Within DFT-PBEsol, a neutral native C interstitial in ZrHfCS (P-3m1, no. 164) (32-atom host supercell, chemical potentials taken from the elemental phases) is found to have a defect formation energy of 3.18 eV.
Within DFT-r2SCAN, ordered BaCuP0.5Sb0.25As0.25 (Imm2, no. 44) (remark: doubtful: it includes the strain energy of another functional's geometry) is found to have an energy of mixing from Ba2Cu2PAs and Ba2Cu2PSb in the P-6m2 structure of 2.088 meV/atom.
Within DFT-r2SCAN, GaPd2Sr (P6_3/mmc, no. 194) is found to have a lattice constant a of 4.376 Å, a lattice constant c of 10.53 Å, a density of 7.041 g/cm³, a mean distance to the nearest neighbour of 2.728 Å and a shortest distance between two atoms of 2.582 Å.
The (001) facet of InTi (Pmma, no. 51) (10.2 Å slab) was studied in mTASK, where its theoretical band gap equals 0.00 eV.
Na on the Zr site (site 1 of 2) in ordered Hf0.2Zr0.8Co (P4/mmm, no. 123) (1 out of 16) was studied in DFT-r2SCAN (remark: doubtful), where its net spin moment of the cell equals 17.52 μB and its largest spin moment on one atom equals 1.469 μB.
NiPt2Ge4 (R-3m, no. 166) was studied in DFT-r2SCAN, where its density of states within about 0.4 eV of the Fermi level equals 0.351 states/eV per atom.
Neutral Mg on the Zn site (site 4 of 4) in Zn4HgMgS6 (P3m1, no. 156) (36-atom simulation cell) was studied in DFT-HSE06, where its mean outward shift of the defect site's first shell of neighbours equals 0.069 Å and its largest shift of a host atom equals 0.071 Å.
Ba3SrIn4P4 (I4mm) was studied in DFT-HSE06, where its density of states within about 0.4 eV of the Fermi level equals 0.193 states/eV per atom and its energy of mixing from SrInP and BaInP in the P4/nmm structure equals 10.06 meV/atom.